DFT results

| Compound | Space group | Case | Functional | Result | observed |
|---|---|---|---|---|---|
| W$_{2}$SeTe$_{3}$ | P$\bar{6}$m2, hexagonal | ordered P3m1 structure with 0% unlike-atom pairs | rVV10 | density 9.103 g/cm³; mean distance to the nearest neighbour 2.722 Å; lattice constant a 3.531 Å; lattice constant c 28.02 Å | - |
| NbVAsP | Imm2, orthorhombic | - | GGA-PBE | density 6.619 g/cm³; mean distance to the nearest neighbour 2.500 Å; lattice constant a 3.323 Å; lattice constant b 3.337 Å; lattice constant c 11.30 Å; mean distance from the Nb site to its 6 nearest neighbours 2.567 Å | - |
| rhombohedral LaOF | R$\bar{3}$m, rhombohedral | - | GGA-PBEsol | density 6.203 g/cm³; mean distance to the nearest neighbour 2.439 Å; lattice constant a 4.011 Å; lattice constant c 20.05 Å; shortest distance from La to another atom 2.381 Å | a = 4.051, c = 20.21 Å (rhombohedral, hexagonal axes); LaOF (CaF2 type, Fm-3m): density 6 g/cm³ (X-ray density from lattice constants, X-ray diffraction) |
| Ta$_{2}$NbSi$_{6}$ | C222, orthorhombic | - | GGA-PBE | density 7.834 g/cm³; mean distance to the nearest neighbour 2.583 Å; lattice constant a 4.807 Å; lattice constant b 8.329 Å; lattice constant c 6.599 Å; mean distance from the Nb site to its 10 nearest neighbours 2.711 Å | - |
| MgAl$_{2}$HfO$_{6}$ | P4/mmm, tetragonal | - | GGA-PBEsol | density 6.207 g/cm³; mean distance to the nearest neighbour 1.947 Å; lattice constant a 3.592 Å; lattice constant c 7.313 Å; mean distance from the Mg site to its 12 nearest neighbours 2.657 Å | - |
| PtNi$_{2}$ | I4/mmm, tetragonal | - | GGA-PBE | density 13.70 g/cm³; mean distance to the nearest neighbour 2.529 Å; lattice constant a 2.685 Å; lattice constant c 10.51 Å; mean distance from the Ni site to its 12 nearest neighbours 2.600 Å | - |
| AgTlSe2 | P3m1 | - | GGA-PBEsol | density 6.850 g/cm³; mean distance to the nearest neighbour 2.604 Å; lattice constant a 4.342 Å; lattice constant c 6.980 Å; mean distance from the Tl site to its 4 nearest neighbours 2.733 Å | - |
| half-Heusler MgCuBi | F-43m | - | GGA-PBEsol | density 7.748 g/cm³; mean distance to the nearest neighbour 2.744 Å; lattice constant a 6.337 Å; mean distance from the Bi site to its 4 nearest neighbours 2.744 Å | a = 6.256 Å (cubic fluorite-like) |
| ScN | P$\bar{6}$m2, hexagonal | - | GGA-PBE | density 4.150 g/cm³; mean distance to the nearest neighbour 2.283 Å; lattice constant a 3.105 Å; lattice constant c 2.826 Å; shortest distance from Sc to another atom 2.283 Å | ScN (cubic, Fm-3m): density 4.21 g/cm³ (theoretical density) |
| Fe2Pd | I4/mmm | - | GGA-PBEsol | density 9.559 g/cm³; mean distance to the nearest neighbour 2.577 Å; lattice constant a 2.600 Å; lattice constant c 11.21 Å; mean distance from the Pd site to its 12 nearest neighbours 2.633 Å | - |
| Ti | Fm-3m | - | GGA-PBEsol | density 4.790 g/cm³; mean distance to the nearest neighbour 2.863 Å; lattice constant a 4.049 Å; shortest distance from Ti to another atom 2.863 Å | Ti (fcc, Fm-3m): a = 4.116 Å (film, nanostructure, nanocrystalline, ECR plasma sputtered on NaCl, X-ray and electron diffraction); Ti (α, hexagonal, P63/mmc): density 4.5 g/cm³ |
| ZnHgTe$_{2}$ | P4/mmm, tetragonal | - | r²SCAN | density 8.299 g/cm³; mean distance to the nearest neighbour 2.944 Å; lattice constant a 4.208 Å; lattice constant c 5.888 Å; mean distance from the Hg site to its 6 nearest neighbours 2.965 Å | - |
| ZrCl$_{4}$ | C2/c, monoclinic | - | PBE+D3(BJ) | density 2.804 g/cm³; mean distance to the nearest neighbour 2.397 Å; lattice constant c 6.253 Å; β of the conventional cell 90.27 °; mean distance from the Zr site to its 6 nearest neighbours 2.502 Å | ZrCl4 (P2/c): density 2.8 g/cm³ (298 K) |
| Ga$_{8}$N$_{5}$P$_{3}$ | P3m1, trigonal | - | r²SCAN | density 5.189 g/cm³; mean distance to the nearest neighbour 2.048 Å; lattice constant a 3.433 Å; lattice constant c 22.59 Å; mean distance from the Ga site to its first shell of neighbours 2.094 Å | - |
| GeBi$_{2}$SeTe$_{3}$ | Imm2, orthorhombic | - | GGA-PBEsol | density 7.150 g/cm³; mean distance to the nearest neighbour 2.833 Å; lattice constant a 5.995 Å; lattice constant b 6.081 Å; lattice constant c 12.13 Å; mean distance from the Bi site to its 6 nearest neighbours 3.055 Å | - |
| PdPt$_{2}$ | P$\bar{3}$m1, trigonal | - | GGA-PBE | density 17.75 g/cm³; mean distance to the nearest neighbour 2.792 Å; lattice constant a 2.792 Å; lattice constant c 6.882 Å; mean distance from the Pt site to its 12 nearest neighbours 2.801 Å | - |
| Au$_{2}$S | Pn$\bar{3}$m, cubic | - | GGA-PBE | density 9.377 g/cm³ | density 11 g/cm³ (cubic, 298 K) |
| Ni2Ge | P63/mmc | - | GGA-PBEsol | density 9.200 g/cm³; mean distance to the nearest neighbour 2.365 Å; lattice constant a 3.974 Å; lattice constant c 5.014 Å; mean distance from the Ge site to its 11 nearest neighbours 2.508 Å | a = 3.96 Å (NiAs type) |
| PbSi$_{4}$C$_{3}$Ge$_{2}$ | R3m, rhombohedral | - | rev-vdW-DF2 | density 5.427 g/cm³; mean distance to the nearest neighbour 2.107 Å; lattice constant a 3.171 Å; lattice constant c 52.78 Å; mean distance from the Pb site to its first shell of neighbours 2.418 Å | - |
| spinel Zr$_{3}$N$_{4}$ | - | - | GGA-PBEsol | density 5.836 g/cm³; mean distance to the nearest neighbour 2.124 Å; lattice constant a 9.088 Å; mean distance from the Zr site to its first shell of neighbours 2.175 Å | Zr3N4 (cubic (c-Zr3N4), I-43d): density 7.15 g/cm³ |
| LaAlNb2O8 | C2 | - | GGA-PBE | density 5.566 g/cm³; mean distance to the nearest neighbour 1.922 Å; lattice constant a 6.881 Å; lattice constant b 10.53 Å; lattice constant c 5.058 Å; β of the conventional cell 128.6 ° | - |
| Ta$_{4}$GeC$_{3}$ | P$\bar{4}$3m, cubic | - | GGA-PBEsol | density 10.85 g/cm³; mean distance to the nearest neighbour 2.144 Å; lattice constant a 5.032 Å; mean distance from the Ta site to its 4 nearest neighbours 2.198 Å | - |
| NiSb | Fm$\bar{3}$m, cubic | - | r²SCAN | density 8.420 g/cm³; mean distance to the nearest neighbour 2.611 Å; lattice constant a 5.221 Å; shortest distance from Ni to another atom 2.611 Å | NiSb (hexagonal, P63/mmc): density 8.74 g/cm³ (298 K) |
| Ga2AlSb3 | I-4m2 | - | r²SCAN | density 5.065 g/cm³; mean distance to the nearest neighbour 2.660 Å; lattice constant a 4.350 Å; lattice constant c 18.42 Å; mean distance from the Sb site to its 4 nearest neighbours 2.662 Å | - |